compound & space group & case & theory & formation enthalpy [eV/atom] & lab value \\
\hline
orthorhombic CuMn$_2$F$_6$ & Cmmm & - & r2SCAN+U & -2.49 & - \\
monoclinic Lu$_2$NCl$_3$ & C2/c & - & PBE & -2.07 & - \\
Mg2Mn3ReO8 & C2/m & - & r2SCAN & -2.16 & - \\
cubic FeBe$_2$ & Fd$\bar{3}$m & - & r2SCAN & -0.23 & - \\
monoclinic Na$_3$Zn$_2$IrO$_6$ & C2/m & - & r2SCAN & -1.50 & - \\
orthorhombic lithium metaborate (LiBO$_2$) & Pmc2$_1$ & - & r2SCAN+rVV10 & -2.53 & LiBO2 (P21/c): formation enthalpy -243.4 kcal/mol (298 K, solution calorimetry) \\
monoclinic Ca$_4$VO$_5$ & C2/m & - & r2SCAN+U & -3.04 & - \\
CaSnSe2 & P4/mmm & - & r2SCAN+rVV10 & -1.38 & - \\
orthorhombic AgRhRuBr$_6$ & Fdd2 & - & r2SCAN+rVV10 & -0.40 & - \\
GdMgAu2 & Fm-3m & - & r2SCAN & -0.76 & - \\
orthorhombic HfZr$_2$Si$_3$O$_{12}$ & Fddd & - & PBE0 & -3.31 & - \\
monoclinic Pr$_2$CoAlO$_6$ & C2/m & spin-unpolarized & r2SCAN & -3.03 & - \\
tetragonal Na$_4$HgCd$_2$Ga & P$\bar{4}$m2 & spin-unpolarized & r2SCAN & -0.14 & - \\
orthorhombic YCo$_2$B$_2$ & Fddd & - & r2SCAN & -0.47 & - \\
monoclinic BaLaLuBe$_2$O$_6$ & Cm & - & r2SCAN & -3.27 & - \\
Na3BiO4 & Pmn21 & - & r2SCAN & -1.41 & Na3BiO4 (P2/c): formation enthalpy -288 kcal/mol (298 K) \\
Tm2Lu4S9 & P1 & - & r2SCAN & -2.32 & - \\
trigonal Rh$_2$MoO$_6$ & P$\bar{3}$1m & - & r2SCAN & -1.38 & - \\
cubic Ra$_2$BaPoO$_6$ & Fm$\bar{3}$m & - & r2SCAN & -2.19 & - \\
tetragonal NiFeVO$_4$ & P4$_1$22 & - & r2SCAN+U & -1.90 & - \\
rhombohedral GdZnPO & R$\bar{3}$m & - & r2SCAN & -2.05 & - \\
Li2FeVO4 & C2221 & - & r2SCAN & -2.22 & - \\
orthorhombic GdCrNiB$_6$ & Imm2 & - & r2SCAN & -0.47 & - \\
rhombohedral Mn$_2$FeTaO$_6$ & R3 & - & r2SCAN & -2.32 & - \\